[rev-vdW-DF2] BiCa₂Pd₂, thin (100)-oriented layer, roughly 8 angstroms thick, using the ordered phase's crystallographic axes, outermost calcium atoms replaced by magnesium: vacuum work function = 3.70 eV
[r²SCAN] IrSiZr (Pnma), (100) facet, thickness t = 6.5 Å: vacuum work function = 4.66 eV
[PBEsol] Al₆Cu₃Rh (P3m1), (112̄0) facet, thickness t = 8.3 Å: vacuum work function = 4.66 eV
[HISS] AlCu₂Ta (P4mm), (110) facet, thickness t = 6.0 Å: vacuum work function = 4.35 eV
[LDA] AgCu3Al3 (R3m), (11-20) surface, 5.5 Å film (remark: doubtful: the cells may differ in a second way, such as a distortion that only some of them made, so their differences needn't come from the stated change): vacuum work function = 4.47 eV
[HSE06] NiAuSn6 (C2/m), (110) surface, 9.9 Å film: vacuum work function = 4.29 eV
[PBEsol] Al₃Pt₂, thin (112̄0)-oriented layer, approximately 8 Å thick, with Ge on the outermost Al sites: vacuum work function = 4.74 eV
[vdW-DF-cx] As₂BaNiTi (I4̄m2), (100) facet, thickness t = 6.0 Å: vacuum work function = 3.28 eV
[r²SCAN] YNi4As2 (P42/mnm), (001) surface, 7.5 Å film: vacuum work function = 4.29 eV
[PBEsol] WRhPt (I4mm), (110) surface, 5.8 Å film: vacuum work function = 5.08 eV
[rev-vdW-DF2] S₂Sc₃Se₂ (C2/m), (110) facet, thickness t = 3.5 Å: vacuum work function = 4.38 eV
[r²SCAN] C₄NbSiTi₂ (P3m1), (112̄0) facet, thickness t = 6.5 Å: vacuum work function = 3.52 eV
[PBEsol] ThRh2B2C (I4/mmm), (100) surface, 3.8 Å film: vacuum work function = 4.29 eV
[rev-vdW-DF2] Al₂Mo₂Ti (P4/mbm), (100) facet, thickness t = 10.1 Å: vacuum work function = 4.39 eV
[AM05] HfZr2Zn3 (P4/mmm), (110) surface, 7.0 Å film: vacuum work function = 3.43 eV
[PBEsol] ThCr2Si2-type Co₂LaP₂ (I4/mmm), (101) facet, thickness t = 7.1 Å: vacuum work function = 4.26 eV
[PBEsol] As4S3Te3, P substituting for Te (6-fold site) in a sheet, 1 in 6 (remark: doubtful): vacuum work function = 5.84 eV
[PBEsol] Pd8SbSe2 (C2/m), (100) surface, 13.9 Å film: vacuum work function = 4.77 eV
[r²SCAN] Bi₃SbTe₂ (C2/c), (010) facet, thickness t = 20.9 Å: vacuum work function = 3.90 eV
[PBEsol] Al₂InTi₃ (P4/mmm), (110) facet, thickness t = 6.1 Å: vacuum work function = 4.15 eV
[optPBE-vdW] TlCdSb, (010) film, about 10 Å thick, with Hg for the outermost Tl: vacuum work function = 4.66 eV
[PBEsol] AgSe₃Sn₂ (Immm), (010) facet, thickness t = 8.6 Å: vacuum work function = 4.45 eV
[HSE03] Sc₂Zn₂Zr₃ (R3m), (112̄0) facet, thickness t = 9.5 Å: vacuum work function = 3.69 eV
[LDA] Te₅Ti (Cmcm), two-dimensional (2D) nanosheet, 1L (remark: doubtful): vacuum work function = 4.67 eV
[r²SCAN+rVV10] Co₃Ti₂Y (P4/mmm), (110) facet, thickness t = 6.3 Å: vacuum work function = 3.83 eV
[HISS] Y3GaSi3 (Imm2), (100) surface, 9.7 Å film: vacuum work function = 3.76 eV
[PBEsol] Hf₂Ta₃ (C2/m), (001) facet, thickness t = 14.5 Å: vacuum work function = 3.45 eV
[HSE06] CuMg₂Y₂ (Ibam), (100) facet, thickness t = 12.7 Å: vacuum work function = 2.83 eV
[r²SCAN+D3(BJ)-ATM] Zr2O (P42/mnm), (001) surface, 6.5 Å film: vacuum work function = 3.23 eV
[r²SCAN] MgY2Rh3 (P-3m1), (10-10) surface, 8.1 Å film: vacuum work function = 3.41 eV
[HISS] PdZn₂Zr₃ (P4/mmm), (110) facet, thickness t = 9.4 Å: vacuum work function = 4.19 eV
[r²SCAN] In₄ScY₃, thin (110)-oriented layer, approximately 10 Å thick, with Al on the outermost In sites: vacuum work function = 3.45 eV